Computed values

* MnTi3Sn2(PO4)6 (space group R3), 119Sn Mössbauer spectrum: r2SCAN average Mössbauer isomer shift (IS) referenced to CaSnO<sub>3</sub> or SnO<sub>2</sub> 3.71 mm/s
* Ir4 Si1 Sn3 (space group Pm), 119Sn Mössbauer effect: r2SCAN average Mössbauer isomer shift (IS) referenced to CaSnO<sub>3</sub> or SnO<sub>2</sub> 1.56 mm/s